an iron adatom on copper (100) was studied in r2SCAN+rVV10, where its d_min(adatom–Cu) at the lowest-energy adsorption site equals 2.40 Å, its adatom height at the lowest-energy site, relative to the outermost atom of the clean surface equals 1.59 Å, its Bader charge q in the most favorable site equals 0.33 e and its Hirshfeld spin moment (absolute value) of the adsorbed atom at its global-minimum adsorption site equals 3.49 Bohr magnetons.